With GFN1-xTB (tight binding), we obtain for WZrS3Se (P3m1) (at 4 GPa) an electronic DOS in a window of about ±0.2 eV centered on the Fermi energy of 0.453 states/eV per atom.
Calculations on TiO (Fm-3m) with SCAN (remark: doubtful: it includes the strain energy of another functional's geometry) yield an E_form of -2.5 eV/atom. In the lab, it shows a formation enthalpy of -519.7 kJ/mol (cubic, 298 K).
Calculations on CoFe₂MnNi₈ (P4/mmm) with DFT-LDA yield an electronic DOS in a window of about ±0.4 eV centered on the Fermi energy of 1.063 states/eV per atom, a spin polarization around the Fermi energy of -27.07 % and a largest on-site spin moment of 2.840 μ_B.
With DFT (PBE), we obtain for HgPb₂S₃ (P3̄m1) (remark: doubtful: the gap is so narrow that the bands may be inverted) an electron effective mass m* of 0.17 m₀.
Calculations on B13C2 (R-3m) (-0.75% biaxial strain in the (10-10) plane) with DFT (PBE) yield a calculated VBM–CBM gap of 0.0 eV.
With DFT (PBE), we obtain for BaO₆PbZr₂ (Pmm2) (-3.6% uniaxial strain along [100]) a longest O bond length in the first coordination shell of 2.354 angstrom and a ⟨ε⊥⟩ of 1.325 %.
With DFT (PBE), we obtain for Cr₃Hf₂N₅ (I4/mmm) (remark: not the ground state) an electronic DOS in a window of about ±0.2 eV centered on the Fermi energy of 0.470 states/eV per atom, a spin polarization around the Fermi energy of 33.09 % and a largest on-site spin moment of 2.551 μ_B.
Calculations on N₄Nb₂TaZr (P6̄m2) (-3% uniaxial strain along [0001]) with rev-vdW-DF2 yield a calculated VBM–CBM gap of 0.0 eV.
Calculations on AuBa₂SbSe₄ (Pmmm) with r2SCAN meta-GGA yield an electronic DOS in a window of about ±0.2 eV centered on the Fermi energy of 0.201 states/eV per atom.
With WC, we obtain for a sheet of InGaS2 (on the lattice of InGaSe2) a calculated minimum vertical band gap of 1.324 eV.
Calculations on Hf₃N₆TaTi₂ (C2/m) (-1.5% biaxial strain in the (001) plane) with DFT (PBEsol) yield a calculated VBM–CBM gap of 0.0 eV.
With rigid-ion Morse (force field), we obtain for Mg₅O₇Zn₂ (I4/mmm) (+2.4% uniaxial strain along [001]) a volume per atom of 10 Å3/atom.